- antimony thiophosphate [P-1, no. 2], 121Sb Mössbauer spectrum: r2SCAN+rVV10 mean isomer shift δ with respect to InSb -6.42 mm/s
- Zr5Si4 [P6_3/mcm, no. 193]: DFT (r2SCAN) resistivity × MFP, worst axis 34.4 ×10⁻¹⁶ Ω m²